First-principles data

CdDyCsSe3 [Cmcm] was studied in r2SCAN+rVV10, where its phonon free energy at 50 K equals 19 meV/atom, its phonon free energy at 100 K equals 12 meV/atom, its phonon free energy at 200 K equals -17 meV/atom, its phonon free energy at 298 K equals -58 meV/atom, its phonon free energy at 600 K equals -227 meV/atom and its phonon free energy at 1000 K equals -510 meV/atom.

Within r2SCAN+rVV10, tristrontium dibismuthide [R-3] is found to have a phonon free energy at 50 K of 14 meV/atom, a phonon free energy at 100 K of 5 meV/atom, a phonon free energy at 200 K of -29 meV/atom, a phonon free energy at 298 K of -74 meV/atom, a phonon free energy at 600 K of -258 meV/atom and a phonon free energy at 1000 K of -563 meV/atom.

Within r2SCAN, PtSiSb [Pbca] is found to have a phonon free energy at 50 K of 37 meV/atom, a phonon free energy at 100 K of 33 meV/atom, a phonon free energy at 200 K of 17 meV/atom, a phonon free energy at 298 K of -10 meV/atom, a phonon free energy at 600 K of -135 meV/atom and a phonon free energy at 1000 K of -359 meV/atom.

Within r2SCAN+rVV10, ordered SnSe0.5S0.5 [Pmn21] is found to have a phonon free energy at 50 K of 22 meV/atom, a phonon free energy at 100 K of 16 meV/atom, a phonon free energy at 200 K of -11 meV/atom, a phonon free energy at 298 K of -49 meV/atom, a phonon free energy at 600 K of -209 meV/atom and a phonon free energy at 1000 K of -481 meV/atom.

cesium fluorosulfate [P21/c] was studied in r2SCAN, where its phonon free energy at 50 K equals 76 meV/atom, its phonon free energy at 100 K equals 70 meV/atom, its phonon free energy at 200 K equals 51 meV/atom, its phonon free energy at 298 K equals 24 meV/atom, its phonon free energy at 600 K equals -93 meV/atom and its phonon free energy at 1000 K equals -299 meV/atom.

Within r2SCAN, Pr2O2Se [P-3m1] is found to have a phonon free energy at 50 K of 43 meV/atom, a phonon free energy at 100 K of 40 meV/atom, a phonon free energy at 200 K of 26 meV/atom, a phonon free energy at 298 K of 1 meV/atom, a phonon free energy at 600 K of -114 meV/atom and a phonon free energy at 1000 K of -324 meV/atom.

Nb2LiO5 [Cmcm] was studied in r2SCAN, where its phonon free energy at 50 K equals 67 meV/atom, its phonon free energy at 100 K equals 66 meV/atom, its phonon free energy at 200 K equals 58 meV/atom, its phonon free energy at 298 K equals 43 meV/atom, its phonon free energy at 600 K equals -40 meV/atom and its phonon free energy at 1000 K equals -205 meV/atom.

Within r2SCAN+rVV10, InCuSiSe4 [I-4] is found to have a phonon free energy at 50 K of 31 meV/atom, a phonon free energy at 100 K of 26 meV/atom, a phonon free energy at 200 K of 5 meV/atom, a phonon free energy at 298 K of -28 meV/atom, a phonon free energy at 600 K of -169 meV/atom and a phonon free energy at 1000 K of -415 meV/atom.

gamma-sodium molybdate was studied in r2SCAN, where its phonon free energy at 50 K equals 60 meV/atom, its phonon free energy at 100 K equals 57 meV/atom, its phonon free energy at 200 K equals 42 meV/atom, its phonon free energy at 298 K equals 19 meV/atom, its phonon free energy at 600 K equals -89 meV/atom and its phonon free energy at 1000 K equals -287 meV/atom.

glaserite-type Cs1.5Na0.5MoO4 was studied in r2SCAN, where its phonon free energy at 50 K equals 53 meV/atom, its phonon free energy at 100 K equals 48 meV/atom, its phonon free energy at 200 K equals 27 meV/atom, its phonon free energy at 298 K equals -2 meV/atom, its phonon free energy at 600 K equals -130 meV/atom and its phonon free energy at 1000 K equals -355 meV/atom.

Sn4Ir4Sr3 [I-43m] was studied in r2SCAN, where its phonon free energy at 50 K equals 22 meV/atom, its phonon free energy at 100 K equals 16 meV/atom, its phonon free energy at 200 K equals -10 meV/atom, its phonon free energy at 298 K equals -47 meV/atom, its phonon free energy at 600 K equals -206 meV/atom and its phonon free energy at 1000 K equals -476 meV/atom.

Within r2SCAN, silver pyrosulfate [P-1] is found to have a phonon free energy at 50 K of 82 meV/atom, a phonon free energy at 100 K of 78 meV/atom, a phonon free energy at 200 K of 64 meV/atom, a phonon free energy at 298 K of 42 meV/atom, a phonon free energy at 600 K of -58 meV/atom and a phonon free energy at 1000 K of -242 meV/atom.

potassium dithiomolybdate [C2/c] was studied in r2SCAN+rVV10, where its phonon free energy at 50 K equals 46 meV/atom, its phonon free energy at 100 K equals 42 meV/atom, its phonon free energy at 200 K equals 24 meV/atom, its phonon free energy at 298 K equals -3 meV/atom, its phonon free energy at 600 K equals -127 meV/atom and its phonon free energy at 1000 K equals -349 meV/atom.

C3H5Cl3MnN2 [C2/c] was studied in r2SCAN+rVV10, where its phonon free energy at 50 K equals 172 meV/atom, its phonon free energy at 100 K equals 169 meV/atom, its phonon free energy at 200 K equals 159 meV/atom, its phonon free energy at 298 K equals 144 meV/atom, its phonon free energy at 600 K equals 72 meV/atom and its phonon free energy at 1000 K equals -64 meV/atom.

Within r2SCAN+U, RbVH2P2O6 [Cmc21] is found to have a phonon free energy at 50 K of 114 meV/atom, a phonon free energy at 100 K of 112 meV/atom, a phonon free energy at 200 K of 103 meV/atom, a phonon free energy at 298 K of 88 meV/atom, a phonon free energy at 600 K of 13 meV/atom and a phonon free energy at 1000 K of -134 meV/atom.

Pt2ScSi [Cmcm] was studied in r2SCAN, where its phonon free energy at 50 K equals 34 meV/atom, its phonon free energy at 100 K equals 30 meV/atom, its phonon free energy at 200 K equals 11 meV/atom, its phonon free energy at 298 K equals -18 meV/atom, its phonon free energy at 600 K equals -149 meV/atom and its phonon free energy at 1000 K equals -383 meV/atom.